DFT results

crystal & system & theory & remark & Gibbs energy of reaction at 25 °C [kJ/mol] \\
\hline
reaction in water with reactants H$_{3}$PO$_{4}$ and Ge(OH)$_{2}$(GeH$_{3}$)$_{2}$ and products P(O)(OH)$_{2}$(OGe(OH)$_{2}$(GeH$_{3}$)) and GeH$_{4}$ & undissociated species, c = 1 mol/L, pure H2O as implicit solvent only & PBE0-D3(BJ)/SMD//B3LYP-D4 & checked against only a few measurements & -23.5 \\
aqueous-phase reaction between NH$_{3}$ and SiH(SiH$_{3}$)$_{3}$ forming SiH(NH$_{2}$)(SiH$_{3}$)$_{2}$ and SiH$_{4}$ & undissociated species, c = 1 mol/L, pure H2O as implicit solvent only & LC-ωPBE-D3(BJ)/SMD//B3LYP-D4 & checked against only a few measurements & -13.6 \\
formation of Si(NH$_{2}$)$_{4}$ and SiH$_{3}$(NHSiH$_{3}$) from NH$_{3}$ and Si(NH$_{2}$)$_{3}$(N(SiH$_{3}$)$_{2}$) in an aqueous medium & undissociated species, c = 1 mol/L, pure H2O as implicit solvent only & r²SCAN-D4/SMD//B3LYP-D4 & checked against only a few measurements & 10.6 \\
aqueous-phase reaction between SiH(NH$_{2}$)$_{2}$(SiH$_{3}$) and H$_{2}$O forming SiH(OH)(NH$_{2}$)$_{2}$ and SiH$_{4}$ & undissociated species, c = 1 mol/L, pure H2O as implicit solvent only & DLPNO-CCSD(T)/CBS//B3LYP-D4 plus ωB97M-V/SMD solvation & checked against only a few measurements & -120.7 \\
aqueous-phase reaction between H$_{2}$O and Si(OH)$_{2}$(GeH$_{3}$)$_{2}$ forming Si(OH)$_{3}$(GeH$_{3}$) and GeH$_{4}$ & undissociated species, c = 1 mol/L, pure H2O as implicit solvent only & DLPNO-CCSD(T)/CBS//B3LYP-D4 plus ωB97M-V/SMD solvation & checked against only a few measurements & -106.2 \\
the aqueous reaction CH3C(O)OOH + H16Si10 (SMILES [SiH2]1[SiH]2[SiH2][SiH]3[SiH2][SiH]1[SiH2][SiH]([SiH2]2)[SiH2]3) → CH3COOH + H16OSi10 (SMILES O1[SiH2][SiH]2[SiH2][SiH]3[SiH2][SiH]1[SiH2][SiH]([SiH2]2)[SiH2]3) & undissociated molecules at 1 mol/L in pure water, no explicit solvent & LC-ωPBE-D3(BJ)/SMD//B3LYP-D4 & checked against only a few measurements & -456.5 \\
reaction HF + [Ga(OH)$_{3}$(NH$_{2}$)]⁻ → NH$_{3}$ + [GaF(OH)$_{3}$]⁻ in aqueous solution & undissociated species, c = 1 mol/L, pure H2O as implicit solvent only & r²SCAN-D4/SMD//B3LYP-D4 & checked against only a few measurements; the continuum hydrates HF too weakly; continuum solvation is poor at so high a charge & -105.8 \\
reaction in water with reactants Si(OH)(CH$_{3}$)$_{3}$ and H$_{3}$PO$_{4}$ and products Si(CH$_{3}$)$_{3}$(OP(O)(OH)$_{2}$) and H$_{2}$O & undissociated species, c = 1 mol/L, pure H2O as implicit solvent only & r²SCAN-D4/SMD//B3LYP-D4 & checked against only a few measurements & -8.0 \\